DFT results

the aqueous cleavage of the Ge-H bond of GeH3-H by HF with H3O⁺, 3 further explicit waters, etchant at 1 mol/L, its parts already together, direct path with no adduct | ωB97M-V/C-PCM//B3LYP-D4 (remark: this method missed its lab check) | Gibbs free energy of association of the separated reactants into the reactant complex at 25 °C 38.2 kJ mol⁻¹ | relative Gibbs free energy of the TS for Ge–F formation, Ge–H cleavage and 3 H transfers at 25 °C (separated reactants = 0) 141.4 kJ mol⁻¹ | Gibbs free energy of the product complex relative to the separated reactants at 25 °C 13.8 kJ mol⁻¹
acid hydrolysis of the Ge–N bond by aqueous H3O⁺ in the GeF3-NHGe(OH)3 cluster model of an oxidized germanium nitride surface, associative pathway, 3 additional explicit waters, etchant concentration 1 mol/L | ωB97M-V/SMD//B3LYP-D4 (remark: this method missed its lab check; probably too high, as the hydronium must stay beside the bond) | Gibbs free energy of association of the separated reactants into the reactant complex at 25 °C 33.2 kJ mol⁻¹ | free energy of intermediate 1 (adduct) at 25 °C with respect to the separated reactants 23.6 kJ mol⁻¹ | G(TS2) − G(separated reactants) for H transfer at 25 °C 26.6 kJ mol⁻¹ | Gibbs free energy change from the separated reactants to the second intermediate, an adduct, at 25 °C 1.7 kJ mol⁻¹ | relative Gibbs energy of intermediate 3 (adduct, 25 °C, separated reactants = 0) -5.9 kJ mol⁻¹ | Gibbs free energy of TS4 (Ge–O bond formation) relative to the separated reactants at 25 °C 2.9 kJ mol⁻¹
cubic BAs, P interstitial, in the most stable geometry along its diffusion pathway | PBEsol (remark: a rival form or path lies close; not checked against measurements) | algebraically smallest eigenvalue of P_ij, the elastic dipole tensor, in the +1 charge state with E_F at the valence-band edge (positive if the crystal expands) 16.3 eV | intermediate principal component of the defect elastic dipole in charge state +1, Fermi energy at the valence-band maximum, positive for a defect that expands the host 17.3 eV | P_1 in the +1 charge state for E_F = E_v (elastic dipole principal values ordered P_1 ≥ P_2 ≥ P_3, positive for dilatation of the crystal) 35.1 eV
non-crystalline Ga-Zn oxide of metal composition Ga:Zn = 1:1, O atom (bonded to 2 Ga and 1 Zn at 1.85 to 2.00 Å), defect-free quenched configuration #5 | r2SCAN with semicore states (remark: such values missed their lab check; a learned potential made the glass; the sign means little, as η is near 1) | ¹⁷O C_Q -3.99 MHz
a shorted capacitor of tetragonal (P4mm) BaTiO3 (001) between Pt(001) electrodes, 25 cation planes thick, ending in BaO, fcc Pt strained to fit the film, abrupt single-domain model, at the interface that the polarization points toward | r2SCAN+rVV10 (remark: not checked against measurements) | number of contacts per unit area between film Ba and electrode Pt atoms 31.8 per nm² | minimum d(Ba–Pt) across the interface (film Ba, electrode Pt) 3.15 Å | mean separation of film Ba and electrode Pt atoms in contact across the interface 3.98 Å
a shorted capacitor of tetragonal (P4mm) PbTiO3 (001) between SrO-ended SrRuO3(001) electrodes, 17 cation planes thick, ending in TiO2, cubic perovskite SrRuO3 strained to fit the film, abrupt single-domain model, with Nb in place of all the outermost cations at its top interface, polarized away from the top interface, reached by spontaneous reversal from the opposite polarity, at the interface that the polarization points toward | r2SCAN+rVV10 (remark: not checked against measurements; the film reconstructed here) | number of contacts per unit area between film Ti and electrode O atoms 6.6 per nm² | minimum d(Ti–O) across the interface (film Ti, electrode O) 1.80 Å | mean separation of film Ti and electrode O atoms in contact across the interface 1.80 Å | number of contacts per unit area between film O and electrode Sr atoms 26.6 per nm² | minimum d(O–Sr) across the interface (film O, electrode Sr) 3.00 Å | mean separation of film O and electrode Sr atoms in contact across the interface 3.00 Å
MoCl5 adsorbed on low-cristobalite SiO2(101) with a surface Si–CH3 density of 4.9 nm⁻², non-dissociative adsorption, θ = 0.61 nm⁻² | r2SCAN+rVV10 (remark: not checked against measurements; at best metastable, as a reacted form is lower in r2SCAN+rVV10) | adsorption energy (negative if bound) -0.38 eV
bixbyite Y2O3, defect pair of an Al-for-Y substitution and a Hf-for-Y substitution, charge -1, C1 symmetry, local vibrational mode: the 2nd highest of 2 found about its light atoms, mainly a stretch of O-Al | r2SCAN (remark: its lab check passed, but had no case like this) | harmonic frequency 686 cm^-1 | harmonic frequency ω with an O atom 1.78 Å away from the defect's Al labeled as ¹⁸O instead of ¹⁶O 663 cm^-1
NiAl (Pm-3m), Nb on Ni's site | optB86b-vdW on r2SCAN geometries (remark: not checked against measurements) | dissolution energy of Nb with elemental bulk Nb and Ni as reference states 2.57 eV
gas-phase reaction Ti(NEt2)(OMe)3 → Ti(OMe)3 + NEt2 | a collision-limit estimate on ωB97M-V//PBE0-D3(BJ) (remark: not checked against measurements; unsure, as CCSD(T) disagrees) | upper bound on log10(k∞/s⁻¹) at 200 °C -9.9 | upper bound on log10(k∞/s⁻¹) at 300 °C -4.6 | upper bound on log10(k∞/s⁻¹) at 400 °C -0.9
non-crystalline Ga-Zn oxide of metal composition Ga:Zn = 2:1, Ga atom (neighbours O at 1.89, 1.90, 2.08 and 2.12 Å; H at 1.63 Å; nearest metal Ga at 2.96 Å; 1.63 Å from the defect) at an O vacancy holding one H (charge -1; as H on metal; the missing O was bonded to 2 Ga and 1 Zn; nearest metals Ga at 1.6 Å, Zn at 1.8 Å, Ga at 3.1 Å, Zn at 3.4 Å and Ga at 3.5 Å) | r2SCAN (remark: such values missed their lab check; a learned potential made the glass; metals trap two of the electrons) | NQCC C_Q for Ga-71 -23.4 MHz | EFG asymmetry parameter η 0.39
the reaction Al(C2H5)2* + RuCl4* → Al(C2H5)2Cl* + RuCl3* on Al/Ru-terminated RuAl(110) | RPBE//rev-vdW-DF2 (remark: this method puts whole depositions too far uphill) | reaction energy with each species adsorbed separately 0.49 eV
tetragonal Al3Zr (I4/mmm, no. 139), defect pair of a N interstitial and an Al vacancy, Al(4e) vacancy, Strukturbericht D0_23 | RPBE (remark: not checked against measurements) | formation energy relative to the most stable N site in the extreme Al-rich limit, where a native defect has zero formation energy 1.67 eV | formation energy relative to the most stable N site in the extreme Zr-rich limit, where a native defect has zero formation energy 0.13 eV | defect formation energy relative to the lowest-energy N site, with chemical potentials halfway between their extremes 0.54 eV
w-Al0.86Sc0.14N(0001) parallel-plate capacitor (MoSi2(110) plates, shorted, V = 0), 8 cation planes thick, ordered alloy with zigzag chains of the rarer cation, tetragonal MoSi2 strained to fit the film, abrupt single-domain model | LDA on r2SCAN+rVV10 geometries (remark: the same calculation in r2SCAN+rVV10 missed its lab check; the electrode is strained by up to 7.5%; an electrode reconstructed; includes any change in the interface's bonding) | ferroelectric modulation of the electron barrier height (polarisation away from minus towards the electrode) -0.23 eV
W2C (P-31m), interstitial O, most stable site, O next to 4 W and 3 C, O taken from O2 gas | r2SCAN (remark: not checked against measurements) | solution energy without ZPE correction -0.50 eV | solution energy E_sol including zero-point energy -0.44 eV
α-Al2O3 (R-3c, no. 167), defect pair of an Y-for-Al substitution and a Zr-for-Al substitution, charge -1, spin 1, about C1 symmetry, nucleus: Al with 6 O at 1.74 to 2.04 Å, 3.31 Å from the atom with the most spin | HSE06 (remark: the isotropic part lacks core polarization) | aluminum-27 A-tensor principal value closest to zero 12.9 MHz | intermediate-magnitude principal value of the ²⁷Al hyperfine tensor 13.1 MHz | largest-magnitude principal value of the ²⁷Al hyperfine tensor 15.3 MHz